DFT results

Within DFT-PBE, the neutral O vacancy (site 3 of 4) in monoclinic Y2TaNbO8 [P2] (supercell of 24 atoms) is found to have a largest shift of a host atom of 0.208 Å.

rhombohedral ZnCdTi3O8 [R3m] was studied in DFT-r2SCAN, where its mean electron effective mass equals 0.75 m_e.

Within SevenNet-0 (machine-learned potential), monoclinic ordered Ge0.5Si0.5O2 [P2_1] is found to have a volume of 15.5 Å³/atom.

tetragonal zirconium oxide sulfide was studied in MACE-MPA-0 (machine-learned potential), where its formation energy equals -2.51 eV/atom.